Simulation summary

Q: What does r2SCAN molecular dynamics give for one impact of a neutral 25 eV Ar atom on p(2×2) asymmetric-dimer model of clean Si(100) (angle of incidence 75° (normal = 0°), 1.56 Å from Si at the top and 1.55 Å from Si 0.7 Å below the top, 0 K, depth below the topmost host atom, negative for positions above it) (remark: one trajectory, not a mean)?
A: The distance between the projectile and the closest atom at time 36.7 fs is 2.85 Å, the distance between the projectile and the closest atom at time 42.7 fs is 2.36 Å, the distance between the projectile and the closest atom at time 52.7 fs is 1.93 Å, the distance between the projectile and the closest atom at time 74.8 fs is 3.00 Å, the distance between the projectile and the closest atom at time 108.2 fs is 2.80 Å and the distance between the projectile and the closest atom at time 141.3 fs is 3.68 Å.